r²SCAN, of the electrons alone, at long wavelengths run on SnZrSr2Si2O10 (P-1) finished: refractive index n = 1.820, birefringence = 0.057
the study of doping limits (r²SCAN+rVV10, against HSE06's band edges) run on Al2MgTe4 (I-4) finished: Fermi-level limit for hole doping, measured upward from the top of the valence band = 0.76 eV, n-type dopability limit below the conduction-band minimum (CBM) = 0.73 eV, doping limit (lesser of n-type and p-type) = 0.73 eV
r²SCAN+U, of the electrons alone, at long wavelengths run on Mo2Ra3O9 (R-3m) finished: birefringence = 0.169, refractive index n = 2.186
r²SCAN run on GaZn2CuTe4 (I-42m) finished: calculated density = 5.75 g/cm^3, energy above the lowest-energy combination of other phases = 5 meV atom⁻¹, energy of cohesion = 2.80 eV atom⁻¹
the study of adsorption in HSE06+D4 (starting from r²SCAN+rVV10's structures) run on (110) α-MoNiO4 surface, slab: large finished: HSE06-D4 adsorption energy of CO = -0.49 eV
r²SCAN+D4 run on YAgThTe4 (P31m) finished: net magnetization = 0.0 μB/atom
r²SCAN run on LiSr4P3O12 (I-42d) finished: calculated density = 3.82 g/cm^3, energy of cohesion = 5.69 eV atom⁻¹
r²SCAN run on Mo6TiS8 (P1) finished: net magnetization = 0.0 μB/atom
r²SCAN run on ZnNi2Si3 (R3m) finished: cell volume per atom = 13 Å3/atom
HSE06 with spin-orbit coupling where it matters, averaged at 300 K, over all directions run on MgHg2Te3 (Cc) finished: direction-averaged hole mass from HSE06 = 0.53 m0
r²SCAN run on VTi4Th2Ca2RbO16 (P21/c) finished: elastic shear modulus = 54 GPa, Young modulus = 139 GPa
HSE06 run on Ti(SO4)(OH)2 (Pnma) finished: computed minimum direct band gap = 4.63 eV